DFT results

[rev-vdW-DF2//r2SCAN+rVV10] Mo(110) (clean surface), reaction SiMe2(C2H4CF3)(NMe2) → SiMe2(C2H4CF3)* + NMe2* (SiMe2(C2H4CF3)(NMe2) = (dimethylamino)dimethyl(3,3,3-trifluoropropyl)silane), A = 1.12 nm² per cell (remark: not checked against measurements): energy change of reaction from isolated reactants to adsorbed products = -2.28 eV